Simulation summary

ZnTi5N6 (C2/m), (10-1) surface; r2SCAN meta-GGA; surface energy 1.33 J/m2
monoclinic O6 Sr2 Te1 Zn1 (C2/m); HSE06 with spin-orbit coupling where it matters, at 300 K; density-of-states mass of the electrons in HSE06 0.35 mₑ